We ran HSE06 hybrid DFT on C on O's site in wurtzite ZnO (space group P63mc) (charge 0, spin 1, about C1 symmetry, nucleus: Zn with 3 O at 1.95 to 1.99 Å and 1 C at 2.04 Å, 2.04 Å from the atom with the most spin) (remark: the isotropic part lacks core polarization) and found that its ⁶⁷Zn isotropic hyperfine interaction A_iso is 30.7 MHz and its Zn-67 anisotropic HFCC A_dip (A∥ = A_iso + 2A_dip) is 5.86 MHz. We ran PBEsol on HSE06 geometries on a Zn-on-In antisite in InGaZnO4 (space group P2/m, monoclinic) (Ga and Zn ordered in rows, charge +1, spin 1, on the In site with 6 O at a mean 2.19 Å, about Cs symmetry, nucleus: Zn with 6 O at 2.05 to 2.24 Å, part of the defect, 2.09 Å from the atom with the most spin) (remark: the isotropic part lacks core polarization) and found that its ⁶⁷Zn isotropic hyperfine interaction A_iso is -20.8 MHz and its Zn-67 anisotropic HFCC A_dip (A∥ = A_iso + 2A_dip) is -5.26 MHz.